According to DFT (PBE), trigonal PtNiTe₂ in P3̄m1 (ε_[11̄00] = +0.75%, uniaxial) has a cell parameter a of 4.181 angstrom, a c of 5.414 angstrom, a ρ of 10.38 g cm⁻³, a ⟨dNN⟩ of 2.707 angstrom, a min. Te–1NN distance of 2.707 angstrom and a longest Te bond length in the first coordination shell of 2.809 angstrom.